First-principles data

monoclinic AuNO2F6 [P2/m], pressurized to 1 GPa
functional: rVV10
remark: without LO-TO splitting
highest zone-center phonon frequency: 2311 cm-1

tetragonal BaGa3Sn [I4mm]
functional: DFT (r2SCAN)
remark: without LO-TO splitting
highest zone-center phonon frequency: 176 cm-1

orthorhombic K3H2F [Immm], pressurized to 4.5 GPa
functional: DFT (PBEsol)
remark: without LO-TO splitting
highest zone-center phonon frequency: 825 cm-1

orthorhombic Ta2NbWRu2 [Cmmm], pressurized to 5 GPa
functional: hybrid DFT (HSE06)
remark: without LO-TO splitting
highest zone-center phonon frequency: 252 cm-1

trigonal HgAlSBr [P3m1], at the lattice parameters of HgAlSCl
functional: rVV10
remark: without LO-TO splitting
highest zone-center phonon frequency: 493 cm-1

BeHg2ZnTe4 [R3m], -1.2% biaxial strain in the (10-10) plane
functional: MACE-MPA-0 (machine-learned potential)
remark: without LO-TO splitting
highest zone-center phonon frequency: 467 cm-1

tetragonal CsSrAs [P4/nmm]
functional: DFT (PBEsol)
remark: without LO-TO splitting
highest zone-center phonon frequency: 154 cm-1

Ca2AgCd [Fm-3m]
functional: SevenNet-0 (machine-learned potential)
remark: without LO-TO splitting
highest zone-center phonon frequency: 157 cm-1